First-principles data

1. oxygen vacancy near the a-HfO2/a-In2O3 interface, in the amorphous In2O3, 6.5 Å away from interface 1: TASK (remark: one site in one model; the glass itself may hold the carrier; a lower structure may be missing; the same calculation in HSE06 missed its lab check) E(+2/0) − E_V, with E_V of amorphous In2O3 1.97 eV